First-principles data

Within r2SCAN ΔSCF, an In atom (with a share of the trapped electrons; neighbours O at 2.10, 2.17, 2.24 and 2.29 Å; nearest metal In at 2.92 Å; 1.67 Å from the defect) at an O vacancy with one H 4.1 Å away (charge -1; as H on metal; the missing O was bonded to 3 In and 1 Ga; the metals nearest to the vacant site are In at 1.6 Å, In at 1.7 Å, In at 2.5 Å, In at 3.3 Å and In at 3.4 Å) in a-In–Ga–Zn–O with cation ratio In:Ga:Zn = 4:1:1 (remark: not checked against measurements; a learned potential made the glass; it may ionize in a larger cell; metals trap two of the electrons, and in HSE06 such forms are almost never as stable as charge +1; without the cell's charged background, about 0.2 eV higher per unit of positive charge) is found to have an In 3d XPS binding energy shift vs. the mean over In atoms in the defect-free film of -0.59 eV.
An In atom (with a share of the trapped electrons; neighbours O at 2.09, 2.27, 2.30 and 2.61 Å; nearest metal In at 2.80 Å; 1.85 Å from the defect) at an O vacancy (charge 0; the missing O was bonded to 3 In; nearest metals In at 1.9 Å, In at 2.0 Å, In at 2.3 Å, In at 2.5 Å and In at 3.4 Å) in In2O3 in the amorphous phase was studied in LAK ΔSCF on r2SCAN geometries (remark: not checked against measurements; a learned potential made the glass; it may ionize in a larger cell; includes a lasting rearrangement of the glass), where its In 3d XPS binding energy shift vs. the mean over In atoms in the defect-free film equals -0.05 eV.
An In atom (neighbours O at 2.07, 2.08, 2.12, 2.19 and 2.28 Å; nearest metal In at 3.18 Å; 2.79 Å from the defect) at interstitial H (charge +1; as a hydroxyl; nearest metals In at 2.4 Å, In at 2.6 Å, Zn at 2.8 Å, In at 2.8 Å and In at 2.8 Å) in amorphous In-Zn-O with In:Zn = 5:1 was studied in r2SCAN ΔSCF (remark: not checked against measurements; a learned potential made the glass; without the cell's charged background, about 0.2 eV higher per unit of positive charge), where its In 3d XPS binding energy shift vs. the mean over In atoms in the defect-free film equals 0.34 eV.
A random atom in a-In–Ga–Zn–O with cation ratio In:Ga:Zn = 2:1:2 (defect-free) was studied in r2SCAN ΔSCF (remark: not checked against measurements; a learned potential made the glass), where its In 3d BE shift vs. the defect-free film's In mean (average of 14 sites) equals 0.06 eV, its XPS binding-energy shift of In 3d from the indium average in the defect-free film (lowest value among 14 sites) equals -0.40 eV, its In 3d chemical shift with respect to the average In 3d binding energy in the defect-free film, highest of 14 sites equals 0.46 eV, its 1σ spread of the In 3d core-level binding-energy shift over 14 sites equals 0.24 eV, its average In 3d binding energy shift of the 8 In atoms coordinated by 5 O, with respect to the In average in the defect-free film equals -0.03 eV and its average In 3d binding energy shift of the 4 In atoms coordinated by 6 O, with respect to the In average in the defect-free film equals 0.10 eV.
Within r2SCAN ΔSCF, an In atom (neighbours O at 2.11, 2.14, 2.17, 2.17, 2.20 and 2.35 Å; nearest metal Ga at 3.17 Å) in amorphous In-Ga-O with In:Ga = 1:5 (defect-free, quenched sample 8) (remark: not checked against measurements; a learned potential made the glass) is found to have an In 3d XPS binding energy shift vs. the mean over In atoms in the defect-free film of -0.26 eV.
Within LAK ΔSCF on r2SCAN geometries, an In atom (neighbours O at 2.11, 2.12, 2.12, 2.14, 2.25 and 2.29 Å; nearest metal Zn at 2.79 Å) in amorphous In-Ga-Zn oxide (In:Ga:Zn = 2:3:1) (defect-free, quenched sample 3) (remark: not checked against measurements; a learned potential made the glass) is found to have an In 3d XPS binding energy shift vs. the mean over In atoms in the defect-free film of -0.16 eV.
An In atom (with a share of the trapped electrons; neighbours O at 2.06, 2.18 and 2.19 Å; nearest metal In at 2.74 Å; 4.54 Å from the defect) at interstitial H (charge -1; as a hydroxyl; nearest metals Zn at 2.4 Å, Zn at 2.5 Å, Ga at 2.5 Å, In at 2.8 Å and Ga at 3.0 Å) in a-In–Ga–Zn–O with cation ratio In:Ga:Zn = 2:1:3 was studied in r2SCAN ΔSCF (remark: not checked against measurements; a learned potential made the glass; metals trap two of the electrons, and in HSE06 such forms are almost never as stable as charge +1; includes a lasting rearrangement of the glass; without the cell's charged background, about 0.2 eV higher per unit of positive charge), where its In 3d XPS binding energy shift vs. the mean over In atoms in the defect-free film equals -0.06 eV.
Within HSE06 ΔSCF on r2SCAN geometries, an In atom (neighbours O at 2.06, 2.07, 2.13, 2.17 and 2.30 Å; nearest metal In at 3.19 Å; 2.55 Å from the defect) at interstitial H (charge +1; as a hydroxyl; nearest metals In at 2.6 Å, In at 2.6 Å, In at 2.9 Å, In at 3.4 Å and In at 3.5 Å) in amorphous In-Zn-O with In:Zn = 2:1 (remark: not checked against measurements; a learned potential made the glass; without the cell's charged background, about 0.2 eV higher per unit of positive charge) is found to have an In 3d XPS binding energy shift vs. the mean over In atoms in the defect-free film of -0.13 eV.
Within HSE06 ΔSCF on r2SCAN geometries, an In atom (neighbours O at 2.04, 2.06, 2.20, 2.24 and 2.33 Å; nearest metal In at 2.95 Å) in a-In–Ga–Zn–O with cation ratio In:Ga:Zn = 3:2:1 (defect-free, quenched sample 8) (remark: not checked against measurements; a learned potential made the glass) is found to have an In 3d XPS binding energy shift vs. the mean over In atoms in the defect-free film of -0.06 eV.
Within LAK ΔSCF on r2SCAN geometries, an In atom (with a share of the trapped electrons; neighbours O at 2.16, 2.18, 2.27 and 2.38 Å; nearest metal Zn at 2.67 Å; 1.72 Å from the defect) at an O vacancy with one H 2.6 Å away (charge -1; as H on metal; the missing O was bonded to 2 In and 1 Zn; the metals nearest to the vacant site are Zn at 1.7 Å, In at 1.7 Å, In at 1.9 Å, In at 3.2 Å and Zn at 3.7 Å) in amorphous In-Zn oxide (In:Zn = 1:2) (remark: not checked against measurements; a learned potential made the glass; metals trap two of the electrons, and in HSE06 such forms are almost never as stable as charge +1; without the cell's charged background, about 0.2 eV higher per unit of positive charge) is found to have an In 3d XPS binding energy shift vs. the mean over In atoms in the defect-free film of 0.01 eV.
A metal with a share of the trapped electrons at an O vacancy (charge 0) in amorphous InGaZnO4 with a low mass density of 5.53 g cm⁻³ was studied in r2SCAN ΔSCF (remark: not checked against measurements; a learned potential made the glass; some sites may ionize in a larger cell; some sites include a lasting rearrangement of the glass), where its ΔBE(In 3d) relative to the In mean in the defect-free film (max of 26 In sites) equals 0.56 eV, its site-to-site variation (1σ) in the In 3d core-level shift across the 26 sites where the atom in question is In equals 0.33 eV and its average In 3d binding energy shift of the 3 In atoms coordinated by 5 O, with respect to the In average in the defect-free film equals -0.29 eV.
The nearest metal to an H on metal at an O vacancy holding two H (charge 0) in amorphous In-Ga oxide (In:Ga = 2:1) was studied in r2SCAN ΔSCF (remark: not checked against measurements; a learned potential made the glass; some sites aren't minima in HSE06; some sites include a lasting rearrangement of the glass), where its average In 3d chemical shift at 7 indium sites from the mean indium binding energy in the defect-free film equals 0.04 eV, its lowest In 3d chemical shift from the mean indium binding energy in the defect-free film (7 sites where the atom is indium) equals -0.20 eV, its ΔBE(In 3d) relative to the In mean in the defect-free film (max of 7 In sites) equals 0.40 eV, its site-to-site variation (1σ) in the In 3d core-level shift across the 7 sites where the atom in question is In equals 0.23 eV, its site-averaged indium 3d core-electron binding energy shift (ΔCEBE) for the 3 sites bonded to 4 oxygen and 1 hydrogen atoms, relative to the indium mean in the defect-free film equals -0.11 eV and its site-averaged indium 3d core-electron binding energy shift (ΔCEBE) for the 4 sites bonded to 5 oxygen and 1 hydrogen atoms, relative to the indium mean in the defect-free film equals 0.15 eV.
An In atom (neighbours O at 2.02, 2.05, 2.14, 2.24 and 2.28 Å; nearest metal In at 3.13 Å) in amorphous In-Ga-O with In:Ga = 3:1 (defect-free, quenched sample 8) was studied in LAK ΔSCF on r2SCAN geometries (remark: not checked against measurements; a learned potential made the glass), where its In 3d XPS binding energy shift vs. the mean over In atoms in the defect-free film equals 0.21 eV.
An In atom (neighbours O at 2.07, 2.17, 2.27, 2.32 and 2.46 Å; H at 1.75 Å; nearest metal Ga at 2.98 Å; 1.75 Å from the defect) at interstitial H (charge -1; as H on metal; nearest metals In at 1.7 Å, Ga at 2.6 Å, In at 2.7 Å, Ga at 2.8 Å and Zn at 2.8 Å) in a-In–Ga–Zn–O with cation ratio In:Ga:Zn = 1:4:1 was studied in LAK ΔSCF on r2SCAN geometries (remark: not checked against measurements; a learned potential made the glass; usually not the lowest form at this charge; without the cell's charged background, about 0.2 eV higher per unit of positive charge), where its In 3d XPS binding energy shift vs. the mean over In atoms in the defect-free film equals -0.44 eV.
An In atom (with a share of the trapped electrons; neighbours O at 2.17, 2.17, 2.21 and 2.22 Å; nearest metal In at 2.96 Å; 1.8 Å from the defect) at an O vacancy holding one H (charge -1; as H on metal; the missing O was bonded to 3 In; nearest metals In at 1.8 Å, In at 2.2 Å, In at 2.2 Å, In at 2.9 Å and In at 3.6 Å) in amorphous In-Ga-Zn oxide (In:Ga:Zn = 10:1:1) was studied in r2SCAN ΔSCF (remark: not checked against measurements; a learned potential made the glass; it may ionize in a larger cell; metals trap two of the electrons, and in HSE06 such forms are almost never as stable as charge +1; without the cell's charged background, about 0.2 eV higher per unit of positive charge), where its In 3d XPS binding energy shift vs. the mean over In atoms in the defect-free film equals -0.76 eV.